Calculated properties

Q: What does r2SCAN molecular dynamics give for the recoil ejection of N from the surface of bare TiN(111), ending in Ti (N atom 1.14 Å below the topmost atom, with 6 N-Ti bonds to the surface, 9.892 eV recoil along the outward surface normal, 0.93 nm² cell, 0 K, single trajectory)?
A: The E_kin,⊥ of the N atom at 4.73 fs is 8.45 eV, the E_kin,⊥ of the N atom at 10.02 fs is 6.82 eV, the E_kin,⊥ of the N atom at 14.6 fs is 7.51 eV, the E_kin,⊥ of the N atom at 19.8 fs is 7.87 eV, the E_kin,⊥ of the N atom at 24.27 fs is 6.38 eV and the E_kin,⊥ of the N atom at 30.63 fs is 3.85 eV.

Q: What does r2SCAN molecular dynamics give for the recoil ejection of N from the surface of free monolayer of h-BN (kick 25° from the outward normal at a random open azimuth to the N atom, which has 3 N-B bonds to the surface and is outermost, 4.06 nm² cell at 0 K, one trajectory after a recoil of 20.71 eV)?
A: The E_kin,⊥ of the N atom at 39.62 fs is 1.86 eV and the E_kin,⊥ of the N atom at 49.08 fs is 1.57 eV.